DFT results

* a single Si adatom on Al(110): PBEsol (remark: not checked against measurements) adsorption energy referenced to the isolated gas-phase atom (negative if bound) -5.216 eV
* a single Co adatom on Ta(110) with Ga in a quarter of its top layer: r²SCAN+rVV10 (remark: this method missed its lab check on metal adatoms; the added element's arrangement is assumed) adsorption energy referenced to the isolated gas-phase atom (negative if bound) -4.581 eV
* a single Sn adatom on Ru(0001): RPBE (remark: the same calculation in r2SCAN+rVV10 missed its lab check on metal adatoms) adsorption energy referenced to the isolated gas-phase atom (negative if bound) -3.875 eV
* In/H/Si(100)-(2×1) (single In adatom, one H per dimer atom): rev-vdW-DF2 (remark: the same calculation in r2SCAN+rVV10 missed its lab check on metal adatoms) adsorption energy referenced to the isolated gas-phase atom (negative if bound) -1.104 eV
* a single Zn adatom on Ti(0001): RPBE (remark: the same calculation in r2SCAN+rVV10 missed its lab check on metal adatoms) adsorption energy referenced to the isolated gas-phase atom (negative if bound) -1.185 eV
* adsorbed C monomer on clean NiSi(010) (Miller indices referred to the Pnma cell with shortest edge b): rev-vdW-DF2 (remark: not checked against measurements; the thin slab distorts; the surface is metastable, as it has a lower form) adsorption energy referenced to the isolated gas-phase atom (negative if bound) -6.932 eV
* a single Mo adatom on two layers of pseudomorphic Zn on Cu(100): r²SCAN+rVV10 (remark: this method missed its lab check on metal adatoms; a lower site may have been missed; the adatom is metastable, as it's lower once it enters or rearranges the surface; the adatom is partly embedded, or the surface buckles under it; probably depends on the cell's size; functionals disagree on its spin; the added element's arrangement is assumed) adsorption energy referenced to the isolated gas-phase atom (negative if bound) -2.861 eV
* single Mg adatom on bare CoSi2(111), ending in a Si-Co-Si trilayer: r²SCAN+rVV10 (remark: this method missed its lab check on metal adatoms) adsorption energy referenced to the isolated gas-phase atom (negative if bound) -3.210 eV
* Al on 1L 1T-PtSe<sub>2</sub> (one adsorbed atom): HSE06+D3(BJ)//r²SCAN+rVV10 (remark: the same calculation in r2SCAN+rVV10 missed its lab check on metal adatoms; may depend on the cell and k-mesh) adsorption energy referenced to the isolated gas-phase atom (negative if bound) -1.943 eV
* a single Pb adatom on monolayer 1T-ZrS2: HSE06+D3(BJ)//r²SCAN+rVV10 (remark: the same calculation in r2SCAN+rVV10 missed its lab check on metal adatoms; the program warned about an electronic state; may depend on the cell and k-mesh) adsorption energy referenced to the isolated gas-phase atom (negative if bound) -2.332 eV
* single Ta atom adsorbed on clean TiC(100): rev-vdW-DF2 (remark: the same calculation in r2SCAN+rVV10 missed its lab check on metal adatoms) adsorption energy referenced to the isolated gas-phase atom (negative if bound) -5.794 eV
* single Cl atom adsorbed on clean NiAl(110): rev-vdW-DF2 (remark: not checked against measurements) adsorption energy referenced to the isolated gas-phase atom (negative if bound) -3.274 eV
* single S atom adsorbed on clean TaC(100): rev-vdW-DF2 (remark: not checked against measurements) adsorption energy referenced to the isolated gas-phase atom (negative if bound) -4.139 eV
* single Ir adatom on monolayer MoS<sub>2</sub>: HSE06+D3(BJ)//r²SCAN+rVV10 (remark: the same calculation in r2SCAN+rVV10 missed its lab check on metal adatoms) adsorption energy referenced to the isolated gas-phase atom (negative if bound) -3.084 eV
* a single Ga adatom on bare θ-TaN(0001), ending in Ta: RPBE (remark: the same calculation in r2SCAN+rVV10 missed its lab check on metal adatoms) adsorption energy referenced to the isolated gas-phase atom (negative if bound) -3.003 eV
* adsorbed Re monomer on the clean (001) surface of beta-Mo<sub>2</sub>N: r²SCAN+rVV10 (remark: this method missed its lab check on metal adatoms; the adatom is metastable, as it's lower once it enters or rearranges the surface; functionals disagree on its spin; the slab's magnetism may be an artefact) adsorption energy referenced to the isolated gas-phase atom (negative if bound) -5.119 eV